* Mo1 S1 Te1 (No. 8), +3% uniaxial strain parallel to [001]: PBE+D3(BJ) calculated smallest valence-to-conduction band gap at the same k-point 0.913 eV
* In6Se7 (P21/m): PBEsol distance from selenium to the closest atom in its first coordination shell 2.650 Å, longest Se–X distance (X = first-shell neighbor) 3.093 Å
* Al1 Bi2 Sc1 (No. 166): PBE calculated density 7.506 g cm⁻³, mean NN distance 2.984 Å, a-axis length 4.135 Å, unit-cell edge length c 21.95 Å, mean distance between the bismuth site and the 6 closest atoms 3.009 Å
* Mg1 Te3 Zn2 (No. 44), +3% (001) biaxial strain, out-of-plane dimension fixed: PBE calculated smallest valence-to-conduction band gap at the same k-point 1.208 eV
* SnGeSi2O8 (Pm): revPBE+D3(BJ) electron effective mass 0.31 mₑ
* HfZrS4, sheet: PBE electron affinity 5.23 eV
* BaAuTeF (P4/nmm): LDA electron effective mass 0.35 mₑ
* Cr1 Mn1 O4 Zn1 (No. 15): PBE+U V/N 11.0 Å³ per atom
* ordered AlP0.6As0.4 (No. 119): PBEsol static dielectric constant κ 11.0
* ordered InSe0.75S0.25 (No. 156): PET-OMat-S+D3(BJ) (machine-learned potential) shear modulus (VRH average) 14.51 GPa, aggregate Young's modulus Y (VRH) 37.05 GPa, c11 65.24 GPa, c12 23.52 GPa, c13 13.54 GPa, c33 33.80 GPa
* Gd1 Ir2 K1 Se6 (No. 123), +2.4% isotropic strain within the (001) plane: PET-OMat-S (machine-learned potential) V/N 24.5 Å³ per atom
* Al1 Mo6 Pt1 (No. 200), +2% uniaxial strain parallel to [001]: EAM (force field) V/N 16.4 Å³ per atom
* Cu (Fm-3m), at 12 GPa: optB88-vdW calculated energy gap 0.00 eV [experimental value: Cu (Fm-3m) at ambient pressure: band gap 0 eV (a metal, no gap)]
* Cd2 Pb1 S2 Se1 (No. 156): PBE0 calculated energy gap 2.45 eV
* Ca1 Mo1 O6 Sn1 (No. 149): PBEsol (remark: without LO-TO splitting) highest Γ-point phonon frequency 732 cm⁻¹
* In1 La2 O6 Sc1 (No. 225): PBEsol calculated density 6.581 g cm⁻³, mean NN distance 2.185 Å, a-axis length 8.136 Å, mean distance between the indium site and the 6 closest atoms 2.063 Å